Calculated properties

According to ωB97M-V//ωB97X-D3(BJ), the gas-phase dissociation i-C3F7⁺ → C3F6⁺ + F (parent molecule: heptafluoroisopropyl radical) (remark: not checked against measurements) has a dissociation energy at 0 K of 3.21 eV.
According to PBEsol on HSE06 geometries, a Cu substitutional on Zr (Cu(Zr)) in monoclinic ZrO2 (charge +1, spin 1, about C1 symmetry, nucleus: Cu with 4 O at 1.80 to 1.84 Å, part of the defect, 1.84 Å from the atom with the most spin) (remark: not checked against measurements; a lower, rearranged state exists) has a quadrupole coupling eQVzz/h of ⁶³Cu of 66.9 MHz.
At the a collision-limit estimate on r²SCAN-D4//PBE0-D3(BJ) level, the gas-phase reaction BMe2I → BMeI + Me (remark: not checked against measurements) shows a log10 of an upper bound on the high-pressure rate constant in s⁻¹ (200 °C) of -25.6, a log10 of an upper bound on the high-pressure rate constant in s⁻¹ (300 °C) of -17.8 and a log10 of an upper bound on the high-pressure rate constant in s⁻¹ (400 °C) of -12.4.
At the vdW-DF2 level, EtCOOH adsorbed on bare TiN(100) (coverage 0.86 per nm², intact) (remark: the same calculation in r2SCAN+rVV10 missed its lab check; at best metastable, as a reacted form is lower in r2SCAN+rVV10) shows an adsorption energy (negative if bound) of -0.94 eV.
According to DFT (PBEsol), wurtzite AlN alloyed with Lu at 33.3% of the cation sites ((0001) film at +2% biaxial strain, one quasi-random Al32Lu16N48 cell) (remark: the same calculation in r2SCAN+rVV10 missed its lab check) has an electromechanical coupling kt² of 26.5 %.
According to harmonic transition-state theory on RPBE//rev-vdW-DF2, the O-transfer step from adsorbed OSiO to the Ir(211) surface, OSiO* → SiO* + O* has a log10 of the forward rate constant in s⁻¹ (200 °C) of 0.3, a log10 of the forward rate constant in s⁻¹ (300 °C) of 2.6, a log10 of the forward rate constant in s⁻¹ (400 °C) of 4.1 and a log10 of the backward rate constant in s⁻¹ (300 °C, per site at unit coverages) of 0.0.
At the r²SCAN ΔSCF on r²SCAN+rVV10 geometries level, a C atom (in C4H10AlO; bonded to 3 H and C; one of 2 alike) of reacted AlMe2(OiPr) (split into C4H10AlO (on O) and CH3 (on Si)) on amorphous SiO2 with 4.1 OH per nm² (coverage 0.69 per nm²) (remark: its lab check passed, but had no case like this; one small patch, and a learned potential made the glass; the surface is metastable, as it has a lower form; other products may be lower) shows a core-level C 1s binding energy (from the vacuum level of the adsorbate-free surface, calibrated to one measured line) of 290.31 eV.
At the r²SCAN+rVV10 level, wz-GaN:Zn,Ti with 8.33% Zn and 8.33% Ti as percentages of all cation sites ((0001) film at +2% biaxial strain, one quasi-random Ga40Zn4Ti4N48 cell) shows a density of 5.758 g/cm³, an effective polar phonon frequency (perpendicular to c) of 513 cm-1 and an effective polar phonon frequency (along c) of 482 cm-1.
According to rev-vdW-DF2 with HSE06 band edges, an O substitutional on As (O(As)) in ordered In0.75Al0.25As (No. 215) (an ordered alloy, with the pure elements as reservoirs) (remark: not checked against measurements) has a formation energy with Fermi level in mid gap of -1.74 eV and a most stable charge with Fermi level in mid gap of 1 e.
According to HSE06 hybrid DFT, the vacancy–Al complex (V(In)–Al(Zn)) in InGaZnO4 (No. 10) (Ga and Zn ordered in rows, charge -1, spin 1/2, on the In site with 6 O at a mean 2.19 Å, about Cs symmetry, nucleus: Ga with 5 O at 1.85 to 2.16 Å, 4.63 Å from the atom with the most spin, mean of 2 alike) has a quadrupole coupling eQVzz/h of ⁶⁹Ga of -16.4 MHz, a field-gradient asymmetry η of 0.79 and a net spin on the atom (in its Voronoi cell) of 0.000 electrons.
At the r²SCAN ΔSCF on r²SCAN+rVV10 geometries level, a Cl atom (in Cl2Ti; bonded to Ti, and to 3 Mo of the surface) of the adsorbed product of the step TiCl3* → TiCl2* + Cl* (earlier: TiCl4 dissociates at its bond to Cl) on clean Mo(110) surface (coverage 0.89 per nm²) (remark: its lab check passed, but had no case like this; the product may have lower forms) shows a core-level Cl 2p3/2 binding energy (from the Fermi level, calibrated to one measured line) of 199.88 eV.
According to r2SCAN meta-GGA, the non-dissociated screw dislocation in Si (No. 227) (Burgers vector 1/2⟨110⟩, line along ⟨110⟩, core structure: shuffle set, in the middle of a six-membered ring, dipole array with cores 19 Å apart) (remark: not checked against measurements) has a core energy (core radius b) of 0.590 eV/Å, a line energy (core and elastic parts) of 1.097 eV/Å, a prelogarithmic elastic factor of 0.483 eV/Å and an excess volume per unit length of 0.1 Å³/Å.